{"formula": "PtAlCrO₆", "sg": "P4₂nm, tetragonal", "xc": "HSE06", "theoretical band gap [eV]": 0.0}
{"formula": "K₂Co(SO₄)₂·6H₂O", "sg": "P2₁/c, monoclinic", "xc": "HSE06", "theoretical band gap [eV]": 5.1}
{"formula": "MnRh₃Al₂", "sg": "P-3m1, trigonal", "xc": "r2SCAN", "theoretical band gap [eV]": 0.0}
{"formula": "Pb₄O₂SBr₂", "sg": "C2/m, monoclinic", "xc": "HSE06", "theoretical band gap [eV]": 2.4}
{"formula": "Pb₂Cu₂Cl₇", "sg": "C2/m, monoclinic", "xc": "HSE06", "theoretical band gap [eV]": 1.0}
{"formula": "Sc₆SnSe₃S₂", "sg": "C2/m, monoclinic", "xc": "HSE06", "theoretical band gap [eV]": 0.0}
{"formula": "RuPt2Sn4", "sg": "R-3m", "xc": "r2SCAN", "theoretical band gap [eV]": 0.0}
{"formula": "CdPd₃O₄", "sg": "Pm-3n, cubic", "xc": "HSE06", "theoretical band gap [eV]": 0.4}